x = 1.75 composition of a-SiOₓ modeled by Si40O70, one He atom, at one cell's bottleneck, in a ring of 7 Si and 7 O atoms, centred 2.07 Å from the nearest atom of the undisturbed glass, closest contact He to O 2.28 Å by r2SCAN+rVV10 (remark: not checked against measurements; the glass is a bond-switching model; a structure isn't fully relaxed) => barrier to diffusion (highest point of the easiest path through the glass, relative to the lowest site) 0.41 eV
a-Al2SiO5, one Kr atom, at one cell's bottleneck, in a ring of 5 Al, 1 Si and 6 O atoms, centred 1.09 Å from the nearest atom of the undisturbed glass, closest contact Kr to Al 2.42 Å by PBE0-D3(BJ) on r2SCAN+rVV10 geometries (remark: not checked against measurements; a learned potential made the glass; bonds of the glass change; counted from a lower form of the glass) => barrier to diffusion (highest point of the easiest path through the glass, relative to the lowest site) 4.04 eV